First-principles data

[r²SCAN+D3(BJ)-ATM] rhombohedral Ca2Ga4SO7 (R3m): orientationally averaged effective hole mass (harmonic average) = 0.873 m_e